Relaxed structures from a DFT study of CH3 adsorbed on Al-terminated θ-CuAl2(001) precovered with 3.3 dmap per nm²

They can include metastable forms and reference structures, such as a clean host or a free molecule. Learned potentials proposed many of the starting structures, and made any amorphous part.

A slab (Al80C30Cu30H72N6O6), relaxed in rev-vdW-DF2 with the first 60 atoms held:
224
Lattice="13.5152 0 0 0 13.5152 0 0 0 27.5" pbc="T T F"
Al 2.275 0.068 6
Al 5.474 0.428 6
Al 13.447 2.275 6
Al 3.131 2.635 6
Al 7.681 2.771 6
Al 10.88 3.131 6
Al 5.338 4.978 6
Al 8.537 5.338 6
Al 13.087 5.474 6
Al 2.771 5.834 6
Al 10.744 7.681 6
Al 0.428 8.041 6
Al 4.978 8.177 6
Al 8.177 8.537 6
Al 2.635 10.384 6
Al 5.834 10.744 6
Al 10.384 10.88 6
Al 0.068 11.24 6
Al 8.041 13.087 6
Al 11.24 13.447 6
Cu 0 0 7.218
Cu 9.461 1.352 7.218
Cu 5.406 2.703 7.218
Cu 1.352 4.055 7.218
Cu 10.812 5.406 7.218
Cu 6.758 6.758 7.218
Cu 2.703 8.109 7.218
Cu 12.164 9.461 7.218
Cu 8.109 10.812 7.218
Cu 4.055 12.164 7.218
Al 3.987 0.924 8.435
Al 7.186 1.284 8.435
Al 11.736 1.419 8.435
Al 1.419 1.779 8.435
Al 9.393 3.627 8.435
Al 12.591 3.987 8.435
Al 3.627 4.122 8.435
Al 6.826 4.482 8.435
Al 1.284 6.33 8.435
Al 4.482 6.69 8.435
Al 9.033 6.826 8.435
Al 12.232 7.186 8.435
Al 6.69 9.033 8.435
Al 9.889 9.393 8.435
Al 0.924 9.529 8.435
Al 4.122 9.889 8.435
Al 12.096 11.736 8.435
Al 1.779 12.096 8.435
Al 6.33 12.232 8.435
Al 9.529 12.591 8.435
Cu 0 0 9.653
Cu 9.461 1.352 9.653
Cu 5.406 2.703 9.653
Cu 1.352 4.055 9.653
Cu 10.812 5.406 9.653
Cu 6.758 6.758 9.653
Cu 2.703 8.109 9.653
Cu 12.164 9.461 9.653
Cu 8.109 10.812 9.653
Cu 4.055 12.164 9.653
Al 5.549 0.389 10.693
Al 13.422 2.289 10.73
Al 5.256 5.016 10.712
Al 2.616 10.368 10.745
Al 10.408 10.986 10.71
Al 0.122 11.204 10.685
Al 3.094 2.604 10.845
Al 7.696 2.783 10.84
Al 10.909 3.129 10.751
Al 8.521 5.294 10.779
Al 2.742 5.843 10.808
Al 10.722 7.684 10.8
Al 0.436 8.022 10.822
Al 4.972 8.192 10.797
Al 8.184 8.553 10.839
Al 5.815 10.715 10.773
Al 8.111 13.072 10.834
Al 2.253 0.075 10.854
Al 13.095 5.432 10.859
Al 11.234 13.49 10.857
Cu 5.361 2.717 12.095
Cu 6.791 6.795 12.143
Cu 2.656 8.129 12.134
Cu 12.216 9.44 12.116
Cu 3.966 12.157 12.098
Cu 13.51 13.509 12.128
Cu 9.455 1.325 12.199
Cu 1.327 4.031 12.176
Cu 10.827 5.381 12.17
Cu 8.119 10.864 12.167
Al 12.042 11.726 12.848
Al 7.057 1.165 12.945
Al 6.725 4.513 12.941
Al 12.375 7.127 12.946
Al 9.924 9.456 12.894
Al 1.608 11.732 12.919
Al 4.031 0.897 12.964
Al 11.844 1.723 12.966
Al 3.662 4.27 13.033
Al 9.068 6.833 13.013
Al 6.526 9.114 13.026
Al 6.217 12.215 13.022
Al 1.302 1.799 13.089
Al 9.43 3.614 13.072
Al 1.311 6.308 13.11
Al 4.496 6.733 13.085
Al 4.047 9.909 13.078
Al 9.136 12.71 13.507
Al 12.645 4.215 13.588
Al 0.803 9.266 13.567
O 9.503 8.219 14.242
O 10.844 12.132 14.206
O 2.722 1.284 14.281
O 7.958 4.004 14.278
H 2.325 12.9 15.046
O 12.48 4.565 15.323
O 0.479 9.118 15.296
H 11.476 0.181 15.41
C 2.545 0.406 15.43
H 13.31 12.02 15.444
H 4.701 0.197 15.533
H 7.92 1.4 15.461
H 7.663 5.689 15.473
H 2.542 7.44 15.502
H 12.014 7.85 15.473
C 11.227 12.621 15.513
H 9.689 1.444 15.618
H 5.784 4.13 15.558
C 7.863 4.606 15.61
C 9.939 8.467 15.616
H 3.029 9.145 15.607
H 10.301 9.513 15.62
H 0.455 0.888 15.686
H 10.035 4.574 15.671
H 10.86 6.501 15.681
N 8.821 13.025 15.69
H 6.725 12.905 15.778
H 3.459 11.306 15.919
H 7.571 11.334 15.936
C 8.777 0.954 15.984
H 12.076 2.076 15.957
C 11.081 7.536 15.972
H 7.819 8.607 15.957
H 12.22 10.784 16.084
C 12.413 11.866 16.063
C 3.845 0.368 16.232
H 4.723 6.792 16.202
C 2.565 8.326 16.187
C 7.594 12.396 16.214
C 1.39 0.896 16.266
H 6.777 2.861 16.302
H 0.548 3.68 16.308
C 6.624 3.965 16.257
C 9.174 4.406 16.34
H 5.173 8.515 16.285
C 9.996 12.428 16.368
C 12.999 3.949 16.484
C 1.114 8.712 16.486
H 5.142 11.421 16.481
H 9.796 11.354 16.505
H 1.588 1.925 16.601
C 8.725 8.412 16.557
H 3.997 1.362 16.685
H 9.252 3.389 16.743
C 4.082 11.537 16.796
C 12.216 2.69 16.859
C 4.744 7.686 16.87
H 0.588 7.807 16.86
H 4.183 4.475 16.974
H 8.618 7.389 16.992
H 1.27 0.249 17.147
H 8.671 1.112 17.074
H 11.277 7.544 17.054
H 12.64 12.213 17.083
H 9.274 5.115 17.174
H 1.378 10.759 17.167
H 11.231 2.963 17.261
N 3.415 8.055 17.34
H 7.562 12.484 17.316
N 3.777 12.876 17.282
H 0.104 5.819 17.399
H 10.126 12.88 17.37
H 12.731 2.096 17.628
N 6.211 4.49 17.556
C 12.921 4.979 17.623
H 11.901 5.393 17.592
H 2.638 6.083 17.611
N 8.781 9.434 17.608
C 1.003 9.8 17.555
H 3.865 10.787 17.571
H 5.401 7.452 17.72
H 6.692 9.674 17.665
C 4.82 4.118 17.795
H 4.695 3.013 17.878
H 13.469 9.934 17.855
H 10.863 9.419 17.988
C 2.855 7.012 18.183
C 7.53 9.484 18.35
H 5.631 13.307 18.296
H 1.187 3.141 18.447
H 1.591 9.54 18.447
C 9.909 9.287 18.517
C 4.534 13.219 18.473
H 8.052 4.353 18.607
H 1.917 7.346 18.648
H 7.025 2.89 18.728
C 7.017 4.005 18.672
H 4.468 4.566 18.735
H 4.18 0.663 18.88
H 7.317 8.537 18.897
N 13.119 4.433 18.965
H 3.567 6.768 18.986
H 9.927 8.294 19.025
H 7.571 10.301 19.086
C 0.94 3.907 19.195
H 1.729 4.69 19.157
H 4.379 12.442 19.237
H 9.846 10.064 19.293
H 6.592 4.386 19.612
H 11.723 5.735 19.837
C 12.766 5.411 19.978
H 13.413 6.321 19.951
H 0.98 3.433 20.188
H 12.857 4.963 20.979
